Calculated properties

At the r2SCAN meta-GGA level, Ba5As2P [Ama2] (remark: doubtful: the cell and its end members may not have kept one structure) shows an energy of mixing from Ba5As3 and Ba5P3 in the P63/mcm structure of 1.782 meV/atom.